| Crystal | Symmetry | Case | Theory | Result |
|---|---|---|---|---|
| Pb4MgS5 | #166 | - | HSE06 | energy of formation -0.73 eV/atom |
| YSc3Zn4 | #123 | - | GGA-PBEsol | elastic constant C33 113.4 GPa; elastic constant C44 61.66 GPa; Poisson's ratio (Hill average) 0.270; longitudinal speed of sound in a polycrystal 5.055 km/s; transverse speed of sound in a polycrystal 2.838 km/s; elastic Debye temperature 352.6 K |
| PtCu | #194 | - | HSE06 | calculated band gap 0.00 eV |
| RuSi2Al6 | #189 | at the lattice parameters of RuGa2Al6 | r²SCAN | mean distance to the nearest neighbour 2.591 Å; mean distance from the Si site to its 9 nearest neighbours 2.712 Å |